Au(110) (Fm-3m)/SeO2(100) (P42/mbc) | r2SCAN+rVV10 with HSE06 band edges (remark: this method failed a lab check: a barrier's change between two metals on one substrate) | Schottky barrier to the conduction band: 1.97 eV | Schottky barrier to the valence band: 3.05 eV
Ti(10-10) (P63/mmc)/AlP(110) (F-43m), lattice match 3 | r2SCAN+rVV10 with HSE06 band edges (remark: this method failed a lab check: a barrier's change between two metals on one substrate) | Schottky barrier to the conduction band: 0.505 eV | Schottky barrier to the valence band: 1.76 eV
ZrC on Si(001) | r2SCAN with HSE06 band edges (remark: this method failed a lab check: a barrier's change between two nitrides or other such compounds on Si or Ge) | Schottky barrier to the conduction band: 0.272 eV | Schottky barrier to the valence band: 0.847 eV
Sb2O3(100) covered by Ni(111) | r2SCAN+rVV10 with HSE06 band edges | Schottky barrier to the conduction band: 1.33 eV